Compound, Symmetry, System, experiment, Method, Remark, ΔHf [eV atom⁻¹]
BiI2Br, P1, -, -, SCAN+rVV10, -, -0.77
Rh4NiZn, C2/m, -, -, PET-OMat-S (machine-learned potential), -, -0.07
BaNi2Ge, R-3m, -, -, MACE-MPA-0 (machine-learned potential), -, -0.37
Bi2S2Se, Immm, -, -, r2SCAN meta-GGA, -, -0.38
Zn2SiO4-V, Imma, -, Zn2SiO4 (R-3): formation enthalpy = -391.3 kcal/mol (298 K), AM05, doubtful: it includes the strain energy of another functional's geometry, -1.92
MgSc2Se, R-3m, -, -, PET-OMat-S (machine-learned potential), -, -0.74
Ba2AgCu, R3m, -, -, r2SCAN meta-GGA, -, -0.13
PtPd8Zn2, C2/m, -, -, r2SCAN meta-GGA, -, -0.27
GaAl2P3, Cmc2_1, -, -, DFT-LDA, doubtful: it includes the strain energy of another functional's geometry, -0.53
Hf2ZrS4Se2, Cm, "nanosheet, 1 layer", -, r²SCAN+D3(BJ), -, -1.70
Au5In2Sb2, P-3m1, -, -, r²SCAN+rVV10, doubtful: it includes the strain energy of another functional's geometry, -0.06
BaLu2O4, Fd-3m, -, -, r²SCAN+rVV10, -, -3.59